{"compound": "Sn3Ge2Si", "space_group": "P3m1", "method": "MACE-MPA-0 (machine-learned potential)", "elastic constant C44 [GPa]": 13.60, "Poisson's ratio (Hill average)": 0.356, "Vickers hardness (empirical estimate) [GPa]": 2.416, "longitudinal speed of sound in a polycrystal [km/s]": 3.745, "transverse speed of sound in a polycrystal [km/s]": 1.769, "elastic Debye temperature [K]": 193.7}
{"compound": "Ca8Te3SeF8", "space_group": "C2/m", "system": "at the lattice parameters of Ca8Te3SeH8", "method": "r²SCAN", "remark": "doubtful", "mean electron effective mass [electron masses]": 1.33}